{"compound": "gas-phase formation of TaCl2F3 and CH4 from Ta(CH3)Cl2F2 and HF by protonolysis", "method": "transition-state theory with Eckart tunneling on ωB97M-V//ωB97X-D3(BJ)", "remark": "this method missed its lab check on rates", "log10 of the reaction probability per collision (100 °C, high-pressure limit)": -6.8, "log10 of the reaction probability per collision (200 °C, high-pressure limit)": -6.4, "log10 of the reaction probability per collision (300 °C, high-pressure limit)": -6.1, "log10 of the reaction probability per collision (400 °C, high-pressure limit)": -5.8}
{"compound": "amorphous Ga-Zn-O with Ga:Zn = 1:2", "system": "O atom (bonded to 1 Ga and 3 Zn; 3.18 Å from the defect) at an O vacancy with one H 3.9 Å away (charge -1; as H on metal; the missing O was bonded to 4 Zn; the metals nearest to the vacant site are Zn at 1.6 Å, Zn at 1.8 Å, Zn at 1.9 Å, Zn at 2.1 Å and Zn at 2.9 Å)", "method": "r²SCAN", "remark": "not checked against measurements; a learned potential made the glass; it may ionize in a larger cell; metals trap two of the electrons, and in HSE06 such forms are almost never as stable as charge +1; without the cell's charged background, about 0.2 eV higher per unit of positive charge; with the core hole its sign may differ", "initial-state O 1s binding-energy shift (relative to its element's mean in the defect-free film) [eV]": -0.42, "initial-state O 1s binding-energy shift (relative to the same atom without the defect) [eV]": -0.15}
{"compound": "wurtzite GaN", "space_group": "P63mc", "system": "Be on Ga's site next to Be on Ga's site, in its lowest form at each charge", "method": "DD-r²SCAN", "remark": "the pair may not be bound; not checked against measurements", "transition level above valence band (-1/-2) [eV]": 1.50, "pressure coefficient of the transition level's height above the valence band (-1/-2) [meV/GPa]": -16, "pressure coefficient of the transition level's depth below the conduction band (-1/-2) [meV/GPa]": 53}
{"compound": "Si4O5N2/Si(001) stack", "system": "Si atom (bonded to 2 O at 1.62 to 1.64 Å, 1 F at 1.67 Å and 1 N at 1.73 Å; bonded to the added F; 1.8 Å into the amorphous Si4O5N2 from the interface) at an O vacancy with added F (charge +1; 0.3 Å into the amorphous Si4O5N2 from the interface) in a stack", "method": "HSE06 ΔSCF", "remark": "atoms' shifts narrowly missed their lab check; one small model of the interface; the frozen core made Si's shifts 12% too large in test molecules", "core-level Si 2p binding-energy shift (relative to the same atom without the defect) [eV]": 1.36}
{"compound": "β-gallia", "system": "Mg substituting for Ga neighboring a vacant Ga site, 4-fold O-coordinated Ga site (mean distance 1.84 Å) and 6-fold O-coordinated Ga site (mean distance 2.00 Å), total magnetic moment 2 μB for q = -2 and 1 μB for q = -3, metastable configuration for q = -2", "method": "r²SCAN", "remark": "the pair isn't bound at some charges; an unsure charge correction; its two charges lie on unlike sites; such values missed their lab check", "emission width at 0 K (electron capture at charge -2) [eV]": 0.47}
{"compound": "fifth transition state in the aqueous cleavage of the Si-Si bond of SiH(NH2)2-SiH3 (a cluster model of silicon-rich nitride) by HF", "system": "3 further explicit waters, etchant at 1 mol/L, associative path; at this point: H transfer", "method": "ωB97M-V/SMD//B3LYP-D4", "intrinsic atomic orbital charge on the central Si [e]": 1.64, "intrinsic atomic orbital charge on the leaving Si [e]": -0.07}
{"compound": "MgO(111) after hydroxylation, with a bridging OH density of 13.1 nm⁻²", "system": "etch step *Mg + *OH + HF(g) → *Mg-F + H2O(g) (HF turning OH into H2O), cell area 0.91 nm²", "method": "transition-state theory on r²SCAN+rVV10", "remark": "not checked against measurements; the saddle may be that of another motion", "log10 of the rate of crossing the barrier in s⁻¹ (from the gas at 1 Torr, per free site, 250 °C)": -0.7, "log10 of the rate of crossing the barrier in s⁻¹ (from the gas at 1 Torr, per free site, 600 °C)": 1.0, "log10 of the rate constant of crossing the barrier in s⁻¹ (from the adsorbed state, 25 °C)": -8.7, "log10 of the rate constant of crossing the barrier in s⁻¹ (from the adsorbed state, 250 °C)": 0.8, "log10 of the rate constant of crossing the barrier in s⁻¹ (from the adsorbed state, 600 °C)": 5.8}
{"compound": "F out-diffusion at Al-terminated RuAl(100)", "system": "adsorbate density 9.8 F nm⁻² (7/cell), subsurface-to-surface path of the weakest-bound atom between its lowest-energy sites, initial depth up to 2.15 Å, remaining adsorbates on the surface", "method": "RPBE on rescaled rev-vdW-DF2 geometries", "remark": "not checked against measurements; the saddle leads to a state with another adatom moved; not the effective barrier, as the route passes a lower minimum that would trap the atom", "energy of the saddle point relative to the starting site (without zero-point energy) [eV]": 0.01}
{"compound": "θ-Al2O3", "space_group": "C2/m", "system": "F on O's site next to interstitial H, charge -1, spin 1/2, on the O site with 3 Al at a mean 1.83 Å, about C1 symmetry, nucleus: H with 2 Al at 1.65 to 1.66 Å, part of the defect, 2.86 Å from the atom with the most spin", "method": "PBEsol on HSE06 geometries", "remark": "this charge is never the stable one", "isotropic ¹H hyperfine coupling a [MHz]": 17.0, "axial ¹H hyperfine coupling b (A∥ = a + 2b) [MHz]": 3.58, "net spin on the atom (in its Voronoi cell) [electrons]": 0.032}
{"compound": "monoclinic hafnium dioxide", "system": "W substituting for Hf neighboring a vacant O site, O site with 4 Hf ligands, mean bond length 2.20 Å, net spin moment 2 μB when the charge is +2 and 1 μB when it is +1, metastable geometry at charge +2", "method": "HSE", "transition level above valence band (+2/+1) [eV]": 3.08, "transition level below conduction band (+2/+1) [eV]": 2.64}
{"compound": "CH3CH2I(a) → CH2CH2I(a) + H(a) on the Pt(111) facet", "method": "harmonic transition-state theory on RPBE//rev-vdW-DF2", "remark": "further bonds break past the saddle", "log10 of the forward rate constant in s⁻¹ (200 °C)": 10.1, "log10 of the forward rate constant in s⁻¹ (300 °C)": 10.5, "log10 of the forward rate constant in s⁻¹ (400 °C)": 10.8, "log10 of the backward rate constant in s⁻¹ (300 °C, per site at unit coverages)": 12.9, "log10 of the reaction probability per collision from the gas (300 °C)": -4.8}
{"compound": "amorphous In-Ga-O with In:Ga = 1:2", "system": "Ga atom (bonded to 4 O; 3.61 Å from the defect) at an O vacancy holding one H (charge -1; as H on metal; the missing O was bonded to 2 Ga; nearest metals Ga at 1.4 Å, Ga at 1.7 Å, Ga at 2.6 Å, In at 2.9 Å and In at 3.5 Å)", "method": "r²SCAN", "remark": "not checked against measurements; a learned potential made the glass; metals trap two of the electrons, and in HSE06 such forms are almost never as stable as charge +1; without the cell's charged background, about 0.2 eV higher per unit of positive charge; with the core hole its sign may differ", "initial-state Ga 1s binding-energy shift (relative to its element's mean in the defect-free film) [eV]": -0.02, "initial-state Ga 1s binding-energy shift (relative to the same atom without the defect) [eV]": -0.16}
{"compound": "Gd-doped, O-deficient tetragonal Hf0.5Zr0.5O2 (P42/nmc) with Gd on 12.5% of cation sites and compensating vacancies on 3.12% of O sites", "system": "in-plane lattice fixed to the polar phase's (111) plane at -2% biaxial strain, most stable orientation of this phase, one Hf14Zr14Gd4O62 special quasirandom structure", "method": "r²SCAN+rVV10", "remark": "this method missed its lab check; the tetragonal cell is distorted, and is tetragonal only on average; nearer to cubic than to tetragonal", "energy relative to the polar Pca21 film [meV per formula unit]": -38.9}
{"compound": "diamond-cubic germanium", "system": "Nb on a lattice site", "method": "DD-RSH-CAM", "remark": "a further charge may be stable; this method missed its lab check", "lowest stable charge [e]": -1}
{"compound": "amorphous indium gallium zinc oxide with an atomic ratio of In:Ga:Zn = 3:2:1", "system": "O atom (bonded to 1 In, 2 Ga and 1 Zn; 3.40 Å from the defect) at interstitial H (charge +1; as a hydroxyl; nearest metals Zn at 2.4 Å, In at 2.6 Å, Zn at 2.8 Å, Ga at 3.2 Å and Ga at 3.4 Å)", "method": "r²SCAN", "remark": "not checked against measurements; a learned potential made the glass; without the cell's charged background, about 0.2 eV higher per unit of positive charge; with the core hole its sign may differ", "initial-state O 1s binding-energy shift (relative to its element's mean in the defect-free film) [eV]": 0.04, "initial-state O 1s binding-energy shift (relative to the same atom without the defect) [eV]": 0.13}
{"compound": "amorphous In-Ga-Zn oxide (In:Ga:Zn = 1:3:6)", "system": "O atom (bonded to 4 Zn; 3.35 Å from the defect) at an O vacancy holding one H (charge +1; as H on metal; the missing O was bonded to 1 Ga and 2 Zn; nearest metals Zn at 1.8 Å, Ga at 1.8 Å, Ga at 2.8 Å, Zn at 2.9 Å and Zn at 3.4 Å)", "method": "r²SCAN", "remark": "such values missed their lab check; a learned potential made the glass; the sign means little, as η is near 1", "quadrupole coupling C_Q of ¹⁷O [MHz]": -3.19, "field-gradient asymmetry η": 0.90}